First-principles data

orthorhombic ZrSn2 (Fddd, No. 70) by r2SCAN+rVV10 -> G-modulus 64 GPa, modulus of elasticity in tension 157 GPa
tetragonal Ti8FeCu3 (P4/mmm, No. 123) by DFT (r2SCAN) -> crystal density 5.83 g/cm³, energy above the convex hull of competing phases 18 meV per atom, cohesive energy Ec 4.59 eV atom⁻¹, total DOS at the Fermi energy 0.56 per eV per atom
monoclinic Sc2CuSi2 (C2/m, No. 12) by DFT (r2SCAN) -> elongation of the equilibrium crystal shape 1.1, Wulff shape flatness 1.13, surface area fraction of the dominant form on the equilibrium crystal shape 18 %, area-weighted mean surface energy from the Wulff construction 1.50 J/m², E_f of a 5 nm nanoparticle -0.548 eV atom⁻¹, equilibrium crystal shape (ECS) sphericity Ψ 0.95
tetragonal CaPt2Zn4 (100) surface (P4_2/mnm, No. 136) by learned potential, on a structure that it relaxed and DFT didn't -> OH adsorption energy from a machine learning potential (structure relaxed with that potential, not DFT) -1.21 eV
tetragonal ZnMo8O10 (I4_1md, No. 109) by hybrid DFT (HSE06) -> theoretical band-gap energy 0.0 eV
BaGa2Se2S2 (Cccm) by r2SCAN+rVV10 -> net magnetic moment μ 0.0 Bohr magnetons per atom
trigonal AlGePo (P-3m1, No. 164) by r2SCAN+rVV10 -> average volume per atom 31 Å^3/atom
orthorhombic Y11FeAl20O48 (F222, No. 22) by harmonic phonons (r2SCAN, with PBEsol+U's Born charges) -> lowest optical phonon frequency ω_opt(Γ) in r2SCAN (< 0 if imaginary) -100 cm⁻¹, ω_max(Γ) (r2SCAN, no LO-TO splitting) 875 cm⁻¹, lowest cell-doubling phonon frequency (r2SCAN, negative if imaginary) -98 cm⁻¹, largest-magnitude imaginary frequency in the r2SCAN phonon spectrum (shown as negative, 0 if none) -100 cm⁻¹, maximum phonon wavenumber at the r2SCAN level 875 cm⁻¹